crystal	system	theory	surface energy per unit area [J m-2]
C54 TiSi2(100)	thickness t = 9.5 Å	CHGNet 0.3.0 (machine-learned potential)	1.14